We ran PBE+D3(BJ) on Al4SeS3 in P3m1 (remark: without LO-TO splitting) and found that its highest Γ-point phonon frequency is 492 cm-1.